Computed values

Task: estimate the PBE0-D3(BJ)//ωB97X-D3(BJ) result for the reactant complex of the gas-phase abstraction NbH3Cp2 + NH2 → NbH2Cp2 + NH3 (doublet) (remark: not checked against measurements).
Answer: relative enthalpy at 298 K (vs. separated reactants) -15.2 kJ/mol

Task: estimate the PBE0-D3(BJ)//ωB97X-D3(BJ) result for the gas-phase WCl₅···Al(C₂H₅)₃ adduct formed prior to ligand exchange to W(C₂H₅)Cl₄ and Al(C₂H₅)₂Cl (doublet) (remark: not checked against measurements; strong spin-orbit coupling is left out).
Answer: relative enthalpy at 298 K (vs. separated reactants) -42.5 kJ/mol

Q: What does PBE0-D3(BJ)//ωB97X-D3(BJ) give for the reactant complex of the gas-phase ligand exchange PtF6 + Ga(CH3)3 → Pt(CH3)F5 + Ga(CH3)2F (triplet) (remark: not checked against measurements; strong spin-orbit coupling is left out)?
A: The relative enthalpy at 298 K (vs. separated reactants) is -289.7 kJ/mol.

Task: estimate the ωB97M-V//ωB97X-D3(BJ) result for the reactant complex of the gas-phase protolysis Ni(tmeda)Cl2 + (CH3)2NNH2 → Ni(CH3N(CH3)NH)(tmeda)Cl + HCl (triplet; tmeda: tetramethylethylenediamine) (remark: not checked against measurements).
Answer: relative enthalpy at 298 K (vs. separated reactants) -77.7 kJ/mol

Q: What does PW6B95-D3(BJ)//ωB97X-D3(BJ) give for the complex of AlHF₂ with SiF(CH₃)₃ formed when AlF₃ and SiH(CH₃)₃ exchange ligands in the gas phase (singlet) (remark: not checked against measurements)?
A: The relative enthalpy at 298 K (vs. separated reactants) is -79.7 kJ/mol.

Q: What does PBE0-D3(BJ)//ωB97X-D3(BJ) give for the gas-phase RhH₂Cl···SiH₄ adduct formed prior to ligand exchange to RhH₃ and SiH₃Cl (singlet) (remark: not checked against measurements)?
A: The relative enthalpy at 298 K (vs. separated reactants) is -144.7 kJ/mol.

Q: What does PBE0-D3(BJ)//ωB97X-D3(BJ) give for the complex of AlH₃ with SiH₃F formed when AlH₂F and SiH₄ exchange ligands in the gas phase (singlet) (remark: not checked against measurements)?
A: The relative enthalpy at 298 K (vs. separated reactants) is 24.7 kJ/mol.

Q: What does PW6B95-D3(BJ)//ωB97X-D3(BJ) give for the pre-reaction complex of the gas-phase protolysis Ti(CH₃)Cl₃ + H₂O₂ → Ti(CH₃)(OOH)Cl₂ + HCl (singlet) (remark: not checked against measurements)?
A: The relative enthalpy at 298 K (vs. separated reactants) is -36.8 kJ/mol.

Task: estimate the ωB97M-V//ωB97X-D3(BJ) result for the gas-phase InH₂(CH₃)···AlH₃ adduct formed prior to ligand exchange to InH₃ and AlH₂(CH₃) (singlet) (remark: not checked against measurements).
Answer: relative enthalpy at 298 K (vs. separated reactants) -114.8 kJ/mol

Q: What does r²SCAN-D4//ωB97X-D3(BJ) give for the reactant complex of the gas-phase ligand exchange TaCp(CO)4 + AlCl3 → TaCl(CO)4 + AlCpCl2 (singlet) (remark: not checked against measurements)?
A: The relative enthalpy at 298 K (vs. separated reactants) is -76.2 kJ/mol.

Task: estimate the ωB97M-V//ωB97X-D3(BJ) result for the product complex of the gas-phase abstraction Cu(dmap)2 + OH → Cu(CH3N(CH3)CHCH(CH3)O)(dmap) + H2O (singlet; dmap: 1-dimethylamino-2-propoxide) (remark: not checked against measurements).
Answer: relative enthalpy at 298 K (vs. separated reactants) -181.9 kJ/mol

Q: What does ωB97M-V//ωB97X-D3(BJ) give for the pre-reactive complex of the abstraction RuF₅ + GeH₃ → RuF₄ + GeH₃F in the gas phase (quintet) (remark: not checked against measurements)?
A: The relative enthalpy at 298 K (vs. separated reactants) is -73.2 kJ/mol.

Task: estimate the PW6B95-D3(BJ)//ωB97X-D3(BJ) result for the reactant-side complex in the gas-phase protolytic ligand exchange IrCl₃ + (CH₃)₃CNH₂ → Ir((CH₃)₃CNH)Cl₂ + HCl (triplet) (remark: not checked against measurements; strong spin-orbit coupling is left out).
Answer: relative enthalpy at 298 K (vs. separated reactants) -185.0 kJ/mol

Q: What does PW6B95-D3(BJ)//ωB97X-D3(BJ) give for the pre-reaction complex of the gas-phase protolysis HfCl₄ + PH₃ → Hf(PH₂)Cl₃ + HCl (singlet) (remark: not checked against measurements)?
A: The relative enthalpy at 298 K (vs. separated reactants) is -40.8 kJ/mol.

Q: What does r²SCAN-D4//ωB97X-D3(BJ) give for the product complex of the gas-phase silylation GaF3 + Si2Cl6 → Ga(SiCl3)F2 + SiCl3F (singlet) (remark: not checked against measurements)?
A: The relative enthalpy at 298 K (vs. separated reactants) is -133.1 kJ/mol.

Q: What does ωB97M-V//ωB97X-D3(BJ) give for the reactant complex of the gas-phase ligand exchange RhCl3 + SiH3N(CH3)2 → Rh(N(CH3)2)Cl2 + SiH3Cl (singlet) (remark: not checked against measurements; a ground state's spin is unsure)?
A: The relative enthalpy at 298 K (vs. separated reactants) is -179.0 kJ/mol.

Q: What does ωB97M-V//ωB97X-D3(BJ) give for an intermediate of the gas-phase ligand exchange YCp3 + AlH3 → YHCp2 + AlH2Cp (singlet, with both the old and the new bonds) (remark: not checked against measurements)?
A: The relative enthalpy at 298 K (vs. separated reactants) is -85.0 kJ/mol.

Q: What does PBE0-D3(BJ)//ωB97X-D3(BJ) give for the reactant complex of the gas-phase abstraction Ru(dmbd)(CO)3 + Br → Ru(CH3C(CH2)C(CH2)CH2)(CO)3 + HBr (doublet; dmbd: 2,3-dimethylbutadiene) (remark: not checked against measurements)?
A: The relative enthalpy at 298 K (vs. separated reactants) is -86.4 kJ/mol.

Task: estimate the ωB97M-V//ωB97X-D3(BJ) result for an intermediate of the gas-phase ligand exchange Ta(CH3O)5 + Al(CH3)3 → Ta(CH3O)4(CH3) + Al(CH3O)(CH3)2 (singlet, with both the old and the new bonds) (remark: not checked against measurements).
Answer: relative enthalpy at 298 K (vs. separated reactants) -126.8 kJ/mol

Q: What does ωB97M-V//ωB97X-D3(BJ) give for an intermediate of the gas-phase addition MoO2(acac)2 + BH3 → MoH(O)(BH2O)(acac)2 (singlet, with both the old and the new bonds; acac: acetylacetonate) (remark: not checked against measurements)?
A: The relative enthalpy at 298 K (vs. separated reactants) is -83.1 kJ/mol.

Q: What does PW6B95-D3(BJ)//ωB97X-D3(BJ) give for the reactant complex of the gas-phase protolysis MoCp2Cl2 + N2H4 → Mo(NH2NH)Cp2Cl + HCl (singlet) (remark: not checked against measurements)?
A: The relative enthalpy at 298 K (vs. separated reactants) is -34.3 kJ/mol.

Q: What does PBE0-D3(BJ)//ωB97X-D3(BJ) give for a ligand-transfer intermediate in the gas-phase reaction YCl₃ + AlI₃ → YCl₂I + AlClI₂ (singlet, with both the old and the new bonds) (remark: not checked against measurements)?
A: The relative enthalpy at 298 K (vs. separated reactants) is -160.2 kJ/mol.

Task: estimate the ωB97M-V//ωB97X-D3(BJ) result for a ligand-transfer intermediate in the gas-phase reaction MoH(O)₂Br + BH₃ → MoH₂(O)₂ + BH₂Br (singlet, with both the old and the new bonds) (remark: not checked against measurements).
Answer: relative enthalpy at 298 K (vs. separated reactants) -77.7 kJ/mol

Task: estimate the PBE0-D3(BJ)//ωB97X-D3(BJ) result for the complex of RhHCl₂ with GeH₃Cl formed when RhCl₃ and GeH₄ exchange ligands in the gas phase (singlet) (remark: not checked against measurements; a ground state's spin is unsure).
Answer: relative enthalpy at 298 K (vs. separated reactants) -186.8 kJ/mol